DFT results

Q: What does DFT (LDA) give for PtFe$_2$ [C2/m, monoclinic]?
A: The theoretical band gap E$_g$ is 0.0 eV.

Task: estimate the HSE06@PBE result for Tl$_2$ZnZrS$_4$ [C2/m, monoclinic] ((001)-plane biaxial strain: +3%, cell clamped out of plane).
Answer: theoretical band gap E$_g$ 1.7 eV

Task: estimate the DFT (r2SCAN) result for HfWCN [P4/mmm] (on the lattice of HfNbCN).
Answer: theoretical band gap E$_g$ 0.0 eV

Q: What does DFT-PBE give for a sheet of P2O3?
A: The theoretical band gap E$_g$ is 3.9 eV.

Q: What does DFT-PBE give for Cd$_2$AgAl [F$\bar{4}$3m, cubic]?
A: The theoretical band gap E$_g$ is 0.0 eV.

Task: estimate the DFT-PBEsol result for ordered In$_{0.75}$Al$_{0.125}$Ga$_{0.125}$S [Amm2, orthorhombic] ((010) plane strained biaxially by -2.4%).
Answer: theoretical band gap E$_g$ 0.7 eV

Task: estimate the PBE0@PBE result for ordered GeS$_{0.75}$Se$_{1.25}$ [C2, monoclinic] ((001) plane strained biaxially by +1%).
Answer: theoretical band gap E$_g$ 3.5 eV

Q: What does DFT-PBEsol give for cubic KNbO$_3$ (applied [001]–[110] shear of +0.75%)?
A: The theoretical band gap E$_g$ is 1.5 eV.

Q: What does DFT (LDA) give for In$_4$Ga$_2$P$_3$As$_3$ [Cm, monoclinic] (remark: doubtful: the gap is so narrow that the bands may be crossed or inverted)?
A: The theoretical band gap E$_g$ is 0.0 eV.

Task: estimate the rev-vdW-DF2 result for ZrSnSe4 [P2/m] (on the lattice of TiSnSe4).
Answer: theoretical band gap E$_g$ 0.0 eV

Task: estimate the AM05 result for InGaO$_3$ [Cm, monoclinic] ((100) plane strained biaxially by -1.5%).
Answer: theoretical band gap E$_g$ 1.0 eV
In the lab, unstrained InGaO3 (β-Ga2O3 type, C2/m) shows a band gap of 3.3 eV (approximate).

Task: estimate the DFT-PBEsol result for ordered Hf$_{0.25}$Ti$_{0.75}$Si [P2$_1$/m, monoclinic] (uniaxial ε_[100] = -2.25%, ε$_⊥$ = 0).
Answer: theoretical band gap E$_g$ 0.0 eV

Q: What does DFT (r2SCAN) give for ordered K$_{0.6}$Na$_{0.4}$Br [I4/mmm, tetragonal]?
A: The theoretical band gap E$_g$ is 4.8 eV.

Q: What does DFT (r2SCAN) give for Zn$_2$SnO$_4$ [Fd$\bar{3}$m, cubic] (fixed Cd$_2$SnO$_4$ cell)?
A: The theoretical band gap E$_g$ is 0.5 eV.

Task: estimate the revTPSS result for Ni7Al2Sn2 [P-6m2].
Answer: theoretical band gap E$_g$ 0.0 eV

Task: estimate the DFT-PBE result for TiTa [Cmmm, orthorhombic] (uniaxial ε_[100] = +2.4%, ε$_⊥$ = 0).
Answer: theoretical band gap E$_g$ 0.0 eV